Simulation summary

α-cristobalite SiO2(101) with 4.9 single silanols per nm², reaction O-InMe2* + N2O → O-InMe(OMe)* + N2 (oxidant's insertion; following O-H* + InMe3 → O-InMe2* + CH4; the grafted In is bonded to one O and one OH of the surface), 1.63 nm² cell by r²SCAN+rVV10 (remark: not checked against measurements) → E_ads before reaction (negative = bound) -0.29 eV, overall reaction energy ΔE (isolated reactants → isolated products) -2.61 eV, ΔE (separated reactants → adsorbed products, before desorption) -2.78 eV, energy cost of releasing the product molecule from the surface into the gas phase 0.17 eV